compound, symmetry, method, average volume per atom [Å3/atom]
hexagonal YCuSn, No. 186, DFT (PBE), 21.8